polar orthorhombic Hf0.5Zr0.5O2 with Ti substituting for 12.5% of the cations, (001) film, -2% biaxial strain, Hf14Zr14Ti4O64 SQS cell, single domain, axis 1 = long axis, axis 3 ∥ P (fluorite reference)
functional: r²SCAN+rVV10
clamped-ion piezoelectric stress constant e33: 0.69 C/m²
e33^int: -1.59 C/m²
clamped-ion elastic constant C33: 451 GPa

polar orthorhombic (Pca21) ZrO2 with La on 3.12% of the cation sites and V on 3.12% of the cation sites, stress-free, one quasi-random Zr30LaVO64 cell, single domain, axis 1 the long one and 3 along the polarization as counted from fluorite
functional: r²SCAN+rVV10
clamped-ion piezoelectric stress constant e33: 0.64 C/m²
e33^int: -2.60 C/m²
clamped-ion elastic constant C33: 421 GPa